Computed values

Within r2SCAN, Ti4Co7Ge3Si3 (R3m) (under biaxial strain of -3% in the (0001) plane, other dimensions fixed) (remark: doubtful: the average over energy may be far from the value at the Fermi level itself, and can even change the other way) is found to have a density of states within about 0.4 eV of the Fermi level of 0.689 states/eV per atom.
V3CrO8 (Cmmm) was studied in revPBE, where its density of states within about 0.4 eV of the Fermi level equals 0.409 states/eV per atom, its spin polarisation near the Fermi level equals 86.09 % and its largest spin moment on one atom equals 2.424 μB.
Within LDA, intermetallic PdNi9Al2 (P4/mmm) (-2% (001) biaxial strain) is found to have a density of states within about 0.4 eV of the Fermi level of 1.177 states/eV per atom, a spin polarisation near the Fermi level of -26.19 % and a largest spin moment on one atom of 0.392 μB.
NbMo3S6Se2 (Pm) was studied in LDA (remark: doubtful), where its density of states within about 0.4 eV of the Fermi level equals 0.258 states/eV per atom.
Within PBE, SnGe3HfSiAs8 (Pm) is found to have a density of states within about 0.4 eV of the Fermi level of 0.334 states/eV per atom.
intermetallic Fe3MnPt3Ni5 (Pmmm) was studied in revPBE, where its density of states within about 0.4 eV of the Fermi level equals 0.906 states/eV per atom, its spin polarisation near the Fermi level equals -47.54 % and its largest spin moment on one atom equals 3.388 μB.
Within PBE+D3(BJ), CuInI4 (copper indium iodide) (P-3m1) is found to have a density of states within about 0.4 eV of the Fermi level of 0.782 states/eV per atom.
intermetallic Be12Cr (I4/mmm) was studied in PBEsol, where its density of states within about 0.4 eV of the Fermi level equals 0.215 states/eV per atom, its spin polarisation near the Fermi level equals -3.35 % and its largest spin moment on one atom equals 1.549 μB.
Mo6PbSe4S4 (P-1) (-0.5% (001) biaxial strain) was studied in WC (remark: doubtful: the average over energy may be far from the value at the Fermi level itself, and can even change the other way), where its density of states within about 0.4 eV of the Fermi level equals 0.465 states/eV per atom.
Within r2SCAN+rVV10, MgCu2O3 (magnesium copper oxide) (P4mm) (under 3 GPa pressure) (remark: doubtful) is found to have a density of states within about 0.4 eV of the Fermi level of 0.301 states/eV per atom.
Within LDA, C14 TiMn2 (under biaxial strain of +2% in the (0001) plane, other dimensions fixed) is found to have a density of states within about 0.4 eV of the Fermi level of 1.323 states/eV per atom, an energy relative to the unstrained cell of 16.79 meV/atom and a mean in-plane stress, positive in tension of 10.53 GPa.
Ni3AgN (P4/mmm) (on the lattice of Mn3AgN) was studied in r2SCAN, where its density of states within about 0.4 eV of the Fermi level equals 0.930 states/eV per atom.
CoNiSi4 (cobalt nickel silicide) (C2/m) (+3% (001) biaxial strain) was studied in r2SCAN (remark: doubtful: the average over energy may be far from the value at the Fermi level itself, and can even change the other way), where its density of states within about 0.4 eV of the Fermi level equals 0.186 states/eV per atom.
Li4NbAg3O8 (lithium niobium silver oxide) (C2/m) (keeping the Li4NbCu3O8 lattice) was studied in revPBE (remark: doubtful), where its density of states within about 0.4 eV of the Fermi level equals 0.387 states/eV per atom.
Within PBE, intermetallic Ir11Ni (P-6m2) (under 2 GPa pressure) is found to have a density of states within about 0.4 eV of the Fermi level of 1.286 states/eV per atom.
Within PBE, Ta5Nb3C8 (R3m) (+1.5% uniaxial strain along [0001], other dimensions held) is found to have a density of states within about 0.4 eV of the Fermi level of 0.349 states/eV per atom, an energy relative to the unstrained cell of 4.155 meV/atom and a uniaxial stress, positive in tension of 7.920 GPa.
Within r2SCAN, Co3NiSi8 (Pm-3m) (at 12 GPa) is found to have a density of states within about 0.4 eV of the Fermi level of 0.262 states/eV per atom.
Within PBEsol, intermetallic Fe9CoPt2 (P2/m) (strained +1.2% in shear between [001] and [010]) is found to have a density of states within about 0.4 eV of the Fermi level of 0.824 states/eV per atom, a spin polarisation near the Fermi level of -39.26 %, a largest spin moment on one atom of 2.745 μB, an energy relative to the unstrained cell of 0.612 meV/atom and a shear stress of 1.343 GPa.
Within PW91, Al3B5As8 (Pm) (under 6 GPa pressure) is found to have a density of states within about 0.4 eV of the Fermi level of 0.218 states/eV per atom.
GeSi6C7 (R3m) (under 4.5 GPa pressure) was studied in rev-vdW-DF2, where its density of states within about 0.4 eV of the Fermi level equals 0.208 states/eV per atom.
TaTiC2 (tantalum titanium carbide) (P-6m2) was studied in PBE, where its density of states within about 0.4 eV of the Fermi level equals 0.478 states/eV per atom.
W2NbMoGe2Si6 (Pm) (-2% (001) biaxial strain) was studied in PBEsol, where its density of states within about 0.4 eV of the Fermi level equals 0.232 states/eV per atom, its energy relative to the unstrained cell equals 16.95 meV/atom and its mean in-plane stress, positive in tension equals -9.914 GPa.
Cs4PF (Pmn2_1) was studied in LDA, where its density of states within about 0.4 eV of the Fermi level equals 0.354 states/eV per atom.
Ta5NbN6 (R3) was studied in PBE, where its density of states within about 0.4 eV of the Fermi level equals 0.258 states/eV per atom.